{"compound": "Sc3MnAl3Si2", "space_group": "P-62m", "method": "r²SCAN", "normalized volume derivative of the magnetic moment, (V/M)(dM/dV)": 1.08, "modulus of hydrostatic compression [GPa]": 102}
{"compound": "hafnium manganese arsenide Hf6MnAs2", "space_group": "P-62m", "method": "r²SCAN", "formation energy [eV per atom]": -0.6}